compound	space group	case	theory	result
Hf₃Zr₂N₄	C2/m	interstitial beryllium	DFT (r2SCAN)	binding energy of one added Be atom -0.97 eV; volume that one added Be atom takes up 8.3 Å³; change of the cell's net moment with one Be atom added 0.00 μB
SrZrP2	R-3m	-	DFT (r2SCAN)	formation energy -1.43 eV per atom